First-principles data

rev-vdW-DF2 run on *SiH2N(C(CH3)(NCH3))(CH3) → *Me-amd + *SiH2 over Ni(111), Me-amd: N,N'-dimethylacetamidinate (remark: not checked against measurements) finished: ΔEr (each adsorbed species calculated separately) = 0.02 eV
rev-vdW-DF2 run on the reaction NH3* → NH2* + H* on Ir(111) precovered with 1.9 (EtCp) per nm², 1.61 nm² cell (remark: not checked against measurements) finished: ΔEr (each adsorbed species calculated separately) = 0.38 eV
rev-vdW-DF2 run on the reaction SiH2CH3* → SiHCH3* + H* on Ni-terminated δ-Ni2Si(100) (axes b < a < c) (remark: not checked against measurements) finished: ΔEr (each adsorbed species calculated separately) = 0.37 eV
ωB97M-V//r²SCAN+rVV10 run on α-cristobalite SiO2(101) with 4.9 single silanols per nm², etch step (*O)2(*S)SiF + CH3F(g) → (*O)(*S)SiF2 + *OCH3 (CH3F breaking the Si-O back bond; S in place of one of the site's O neighbours), 1.63 nm² cell (remark: not checked against measurements) finished: reaction energy relative to the separated reactants = 0.31 eV
optB88-vdW//rev-vdW-DF2 run on the reaction HCOOH* → HCOO* + H* on Rh(111) precovered with 1.9 (Cp) per nm², 1.57 nm² cell (remark: not checked against measurements; an adsorbed state may be short-lived) finished: ΔEr (each adsorbed species calculated separately) = -0.77 eV
RPBE//r²SCAN+rVV10 run on H-terminated Si(100)-(2×1), one H per dimer atom, etch step (*Si)SiCl3 + HCl(g) → *SiH + SiCl4(g) (HCl breaking the last Si-Si back bond; once the site has reacted with 2 HCl), surface unit cell of 1.18 nm² (remark: not checked against measurements; other bonds change too) finished: energy of the separated products relative to the separated reactants = -1.73 eV, energy of reaction from the isolated reactants to the adsorbed products, without desorption = 0.18 eV
rev-vdW-DF2//r²SCAN+rVV10 run on bare Mo(110), reaction Si(NCO)4 → Si(NCO)3* + NCO*, 1.12 nm² cell (remark: not checked against measurements) finished: reaction energy to the adsorbed products, relative to the separated reactants = -4.56 eV
optB88-vdW//rev-vdW-DF2 run on the reaction Ru(C2H5)Cp(CO)2* + O* → Ru(C2H4)Cp(CO)2* + OH* on Ru(10-15) (remark: this method puts whole depositions too far uphill) finished: ΔEr (each adsorbed species calculated separately) = -0.91 eV